trigonal KNaCd2Sb2 [P-3m1, no. 164], (11-20) surface plane, thickness t = 9.6 Å
functional: PBEsol+D3
electron affinity: 3.2 eV

rhombohedral Ca2PbI6 [R-3m, no. 166], V_I^{0} center (site 1 of 3), 36-atom simulation cell
functional: rev-vdW-DF2
calculated widest gap near the Fermi level: 2.111 eV
calculated gap between filled and empty levels: 0.187 eV

LaCuIn2, (001) film, about 11 Å thick (on the ordered crystal's own axes), with Cd for the outermost In
functional: DFT-PBEsol
density of states within about 0.2 eV of the Fermi level: 0.717 states/eV per atom

cubic La6NiSn2 [Fm-3m, no. 225], (111) surface plane, thickness t = 5.9 Å
functional: DFT-HSE06
density of states within about 0.2 eV of the Fermi level: 1.085 states/eV per atom